DFT results

PBEsol at r2SCAN's lattice gives Cl on O's site in α-Al2O3 in R-3c (charge +1, C2 symmetry, atom: the defect's Cl, with 4 Al and 2 O as neighbours) an Einstein frequency along the stiffest axis (all other atoms fixed) of 477 cm-1.
DFT (r2SCAN) predicts that O on Se's site next to interstitial H in 2H-WSe2 in P63/mmc (2H polytype, at the measured lattice, charge 0, C3v symmetry, atom: the defect's H, with 1 O as neighbours) (remark: a nearby empty level may soften the modes too much) has an Einstein frequency along the stiffest axis (all other atoms fixed) of 3213 cm-1, a single-atom vibrational frequency along the axis of intermediate stiffness with all other atoms frozen of 729 cm-1 and a single-atom vibrational frequency in the softest direction with all other atoms frozen of 723 cm-1.